Simulation summary

Q: What does r2SCAN give for the defect pair of silicon and off-center fluorine, each replacing one ruthenium atom, in Ru (ruthenium) [P63/mmc, hexagonal] (separated by 2.91 Å, their lattice sites by 2.71 Å, 1 host atom adjacent to both, 3 Ru around F, 96-site supercell)?
A: The nearest F–Ru separation is 2.15 Å and the displacement of F from the ideal lattice site is 0.70 Å.